Computed values

compound  symmetry  system  theory  result
HgZnSn$_{2}$P$_{4}$  I-4  temperature: 300  HSE06 hybrid DFT  lattice thermal conductivity along the c axis at 300 K (BTE, HSE06) 8.61 W m⁻¹ K⁻¹
LuHO  Pnma  temperature: 300, grain: 20, mass of: O, mass: 8.0  Boltzmann equation in r²SCAN, with O's mass set to 8  orientation-averaged phonon thermal conductivity at 300 K from the Boltzmann transport equation using r²SCAN and a modified mass for one element 13.65 W m⁻¹ K⁻¹; maximum directional κ$_{L}$ at 300 K from the r2SCAN phonon Boltzmann transport equation with one element's mass modified 15.02 W m⁻¹ K⁻¹; lattice thermal conductivity along the least conductive direction at 300 K (BTE, r2SCAN, one element's atomic mass modified) 11.65 W m⁻¹ K⁻¹; lattice thermal conductivity anisotropy κ$_{max}$/κ$_{min}$ at 300 K with one element's mass changed (BTE, r2SCAN) 1.29; mean phonon thermal conductivity of the isotopically pure crystal at 300 K from the Boltzmann transport equation in r2SCAN, with the mass of one element altered 13.66 W m⁻¹ K⁻¹; r²SCAN BTE mode-averaged phonon linewidth normalized by frequency at 300 K with mass substitution on one element 1.90 %